- NF3 adsorbed on bare GaAs(110), coverage 0.74 per nm², intact: ωB97M-V//r2SCAN+rVV10 (remark: the same calculation in r2SCAN+rVV10 missed its lab check; at best metastable, as a reacted form is lower in r2SCAN+rVV10) electronic adsorption energy ΔE$_{ads}$, exothermic negative -0.26 eV
- B diffusion along the Σ3 (110) twist grain boundary in bcc Mo: RPBE (remark: the same calculation in r2SCAN missed its lab check) ΔE$_{sub}$ of B relative to the most stable B state there 1.03 eV, interstitial B energy relative to the most stable B site there 0.00 eV